{"compound": "Ge", "system": "nitrogen-vacancy complex, at the measured lattice, charge -2, spin 1/2, about Cs symmetry, nucleus: Ge with 3 Ge at 2.48 to 2.53 Å, with the most spin, mean of 2 alike", "method": "HSE06", "remark": "probably depends on the cell's size; sensitive to the k-mesh; the isotropic part lacks core polarization", "isotropic ⁷³Ge hyperfine constant [MHz]": -193, "anisotropic ⁷³Ge hyperfine coupling constant b (A∥ = a + 2b) [MHz]": -6.75}